Compound; Symmetry; Method; Unit cell dimension a [Å]; b lattice parameter [Å]; Lattice parameter c [Å]; D_calc [g cm⁻³]; Average nearest-neighbour interatomic distance [Å]; Interaxial angle β in the conventional cell [deg]
TiTa2W2Mo4; C2/m; DFT (r2SCAN); 13.58; 3.177; 7.099; 13.26; 2.709; 108.3